Computed values

water-solvated SiF3-AsH2, reactant, before attack at the bond written as a dash | ωB97M-V/SMD//B3LYP-D4 | Wiberg bond order between the central Si and the leaving As 1.01 | IAO charge on the central Si atom 1.74 e | net atomic charge of the leaving As from IAO population analysis -0.01 e | HOMO eigenvalue -10.052 eV | LUMO energy level (E_LUMO, potentially a diffuse state) 0.821 eV